Q: What does r²SCAN+rVV10 give for AgCuInGaSe4 (I-4)?
A: The total magnetic moment per atom is 0.00 μB/atom.

Task: estimate the r²SCAN+rVV10 result for In4AsP3 (P63mc).
Answer: shear modulus 32 GPa and tensile modulus 83 GPa

Task: estimate the DD-RSH-CAM with spin-orbit coupling result for Na2HfGeO5 (P2_12_12_1).
Answer: calculated band gap 6.90 eV

Q: What does a fit to the RPA's screening (on r²SCAN's bands) give for Ba2GaSbO6 (Fm-3m)?
A: The screening parameter μ is 1.45 Å⁻¹.

Task: estimate the r2SCAN meta-GGA result for the (107) NiAg6Al2 surface (I4/mmm) (spin polarization neglected).
Answer: workfunction 4.43 eV

Task: estimate the r2SCAN meta-GGA result for Pd15ZnBi4 (P4/mmm).
Answer: E_f -0.26 eV/atom

Q: What does r2SCAN meta-GGA give for Cd2TiO4 (Fd-3m)?
A: The E_f is -2.14 eV/atom.

Q: What does HSE06 hybrid DFT give for CuGaAlO2(PO4) (Cc)?
A: The E_f is -2.21 eV/atom.

Task: estimate the r2SCAN meta-GGA result for the (210) ZrRhGe surface (Pnma).
Answer: surface energy γ 1.79 J/m^2

Task: estimate the r²SCAN+rVV10 result for Cu3Ga (P6_3/mmc).
Answer: calculated band gap 0.00 eV

Task: estimate the HSE06 hybrid DFT result for BaTcO3 (Pm-3m).
Answer: calculated band gap 2.74 eV

Q: What does r²SCAN+rVV10 give for Ni11Ge3Se2 (I4/mmm)?
A: The ρ is 8.38 g/cm^3, the cohesive energy Ec is 4.74 eV/atom and the total density of states (TDOS) at EF is 0.583 per eV per atom.

Q: What does r2SCAN meta-GGA give for PrFeSi (P4/nmm) (spin polarization neglected)?
A: The E_f is -0.41 eV/atom.

Q: What does the study of doping limits (r²SCAN+rVV10, against HSE06's band edges) give for wurtzite BP?
A: The p-type pinning energy relative to the VBM is -1.26 eV and the n-type dopability limit below the conduction-band minimum (CBM) is -0.94 eV.

In experiments on CuGaTe2 (I-42d), the density is 5.99 g/cm³ (chalcopyrite) and the cohesive energy is 3.239 eV per atom (heat of atomization).
Q: What does r²SCAN+rVV10 give for chalcopyrite CuGaTe2?
A: The ρ is 6.00 g/cm^3, the E_compound − E_competing phases is -33 meV per atom and the cohesive energy Ec is 3.36 eV/atom.

Q: What does r2SCAN meta-GGA give for Fe4Ni5P4 (I4/m)?
A: The ρ is 6.54 g/cm^3, the E_compound − E_competing phases is 227 meV per atom, the cohesive energy Ec is 4.47 eV/atom and the total density of states (TDOS) at EF is 0.50 per eV per atom.

Task: estimate the HSE06 hybrid DFT result for Ge4Si5O18 (C2).
Answer: calculated Eg^dir 6.69 eV

Q: What does DFT (PBEsol) give for CuSb (P63/mmc)?
A: The E_f is 0.00 eV/atom.

Q: What does r²SCAN (on a learned potential's structures, which DFT didn't relax again where its forces were small, with any size correction from that potential's own relaxations) give for LaAsO4 (I41/amd) (ion: H, by: interstitial, directions: 1)?
A: The diffusion barrier of interstitial hydrogen along the most favourable path is 0.28 eV.

Q: What does r²SCAN+rVV10 give for BeCO3 (P4_122)?
A: The ρ is 2.29 g/cm^3, the E_compound − E_competing phases is -51 meV per atom and the cohesive energy Ec is 6.09 eV/atom.

Task: estimate the r2SCAN meta-GGA result for Hf4Zr2N5 (C2/m).
Answer: B0 241 GPa

Q: What does r2SCAN meta-GGA give for YbIrGa (Pnma)?
A: The total magnetic moment per atom is 0.00 μB/atom.

Task: estimate the r2SCAN meta-GGA result for K15Sc7Ir8O30 (C2/m) (gap: HSE06, wavelength: 589, thickness: 500).
Answer: calculated Kane energy EP of the lowest direct interband transition 0.00 eV

Q: What does r²SCAN+rVV10 give for Co8TaSe18 (R-3m)?
A: The shear modulus is 24 GPa and the tensile modulus is 64 GPa.